Simulation summary

Q: What does r2SCAN on r2SCAN+rVV10 geometries give for a surface Hf atom (bonded to 3 O and 4 F, and to I of the adsorbate; 1.9 Å below the adsorbate-free surface's top heavy atom) beside reacted HfI4 (split into HfI3 (on F) and I (on Hf)) on fluorinated monoclinic HfO2(-111) surface (18.3 F/nm²) (adsorption density 0.76 nm⁻²) (remark: the surface is metastable, as it has a lower form; other products may be lower)?
A: The Bader charge on Hf in the ground state is 2.58 e.